CuAgSr6 (space group P-31c, trigonal), Pt substitutional on Ag, 1/4 substitution / HSE06 / substitution energy -1.88 eV
rock-salt SnSe (space group Fm-3m), Br substituting for Se, 1 in 16 / PBEsol (remark: doubtful) / substitution energy 0.05 eV
Al2WNb3C2 (space group P3m1, trigonal), B substitutional on C (next to 6 Nb), 1/8 substitution / HSE06 / substitution energy 0.27 eV
ε-W2C, Au substitutional on W, 1/18 substitution / PET-MAD-S 1.6 (machine-learned potential) / substitution energy 3.17 eV
Ga2Se2Te (space group I41md, tetragonal), Ti substitutional on Ga, 1/16 substitution / SevenNet-0 (machine-learned potential) / substitution energy -1.03 eV
Sn2Zn3CuPt (space group P63/mmc, hexagonal), Bi substitutional on Sn, 1/12 substitution / r²SCAN / substitution energy 0.69 eV
PdVTe4, Fe substitutional on vanadium in a sheet, 1/6 substitution / r²SCAN (remark: doubtful) / substitution energy 1.35 eV
Ni5Co6Ir (space group Cmmm, orthorhombic), Cu substitutional on Co (next to 4 Co, 2 Ir and 6 Ni), 1/18 substitution / PBEsol / substitution energy 0.18 eV
Al3Ga2Sr2Ba (space group P63/mmc, hexagonal), Hg substitutional on Ga, 1/8 substitution / HSE06 (remark: doubtful: it includes the strain energy of another functional's geometry) / substitution energy 0.05 eV
Hg3Se2Te (space group Pmm2, orthorhombic), Sb substitutional on Te, 1/4 substitution / PBEsol / substitution energy 0.87 eV
RhMg2 (space group I4/mcm, tetragonal), Cd substitutional on Mg, 1/16 substitution / HSE06 / substitution energy 0.32 eV
åkermanite-type CuSr2Si2O7, Bi substitutional on Cu, 1/4 substitution / PBEsol / substitution energy -0.90 eV